First-principles data

crystal; case; theory; remark; harmonic wavenumber [cm-1]
SiO₂(101) (α-cristobalite, 4.9 single silanols/nm²); "band of the Al-O stretch of O bonded to Al and Hf (mixed with the symmetric N-C stretch of CH3 bonded to N; Hf-O stretch of O bonded to Al and Hf; one mode per cell) at the reacting site after the step Al-O-H* + Hf(NMe2)4 → Al-O-Hf(NMe2)3* + HNMe2 (earlier: AlMe3 monomer binds at O-H and loses Me as CH4, then H2O replaces the grafted group's Me with OH, releasing CH4 (twice)), 1.6 nm² cell"; r²SCAN+rVV10; "such values missed their lab check in r2SCAN+rVV10; the product may have lower forms"; 953